Computed values

Compound; Space group; Theory; Result
Nb2P5; Pnma, #62; DFT-r2SCAN; "unscreened Drude ħω_p 2.51 eV; smallest eigenvalue of the unscreened plasma frequency tensor 2.44 eV; solar absorptance of an opaque sample 55 %; visible light transmission (VLT) through a 10 nm film 25 %; hyperbolic bandwidth 0.00 eV; ⟨ε2^inter⟩ (800–2500 nm) 15"
Sr4Ir2In3; C2/m, #12; DFT-r2SCAN; "unscreened Drude ħω_p 2.86 eV; smallest eigenvalue of the unscreened plasma frequency tensor 2.21 eV; lowest-energy plasmon 10.32 eV; localised surface plasmon Q factor (−ε1/ε2) for 633 nm light 0.30; solar absorptance of an opaque sample 46 %; visible light transmission (VLT) through a 10 nm film 38 %"
Mg2IrGa3; P63/mmc, #194; DFT-r2SCAN; "unscreened Drude ħω_p 4.94 eV; smallest eigenvalue of the unscreened plasma frequency tensor 4.54 eV; lowest-energy plasmon 16.21 eV; solar absorptance of an opaque sample 44 %; visible light transmission (VLT) through a 10 nm film 22 %; hyperbolic bandwidth 0.00 eV"
ScZrRuAl; P4mm, #99; DFT-r2SCAN; "unscreened Drude ħω_p 1.80 eV; smallest eigenvalue of the unscreened plasma frequency tensor 1.73 eV; lowest-energy plasmon 13.80 eV; solar absorptance of an opaque sample 43 %; visible light transmission (VLT) through a 10 nm film 14 %; hyperbolic bandwidth 0.00 eV"